## antipolar orthorhombic Pbca HfO$_{2}$ with a cerium cation fraction of 12.5%, in-plane lattice fixed to the polar phase's (111) plane at -2% biaxial strain, most stable orientation of this phase, one Hf$_{28}$Ce$_{4}$O$_{64}$ special quasirandom structure
HSE06 on r2SCAN+rVV10 geometries results
remark: not checked against measurements
highest occupied state relative to that of the polar Pca2_1 film (anion alignment): -0.12 eV
conduction band minimum relative to that of the polar Pca21 film (aligned at the anions): -0.02 eV

## HF-facilitated water attack on cluster-modeled SiO$_{2}$ (Si(OH)$_{2}$F-OSi(OH)$_{3}$) with Si-O bond rupture in an aqueous medium, extra explicit waters: 3, etchant: 1 M, mechanism: associative, path: alternative to the lowest found
r2SCAN-D4/SMD//B3LYP-D4 results
remark: this method missed its lab check
activation free energy at 25 °C (largest rise from the reactants or any earlier minimum): 55.3 kJ/mol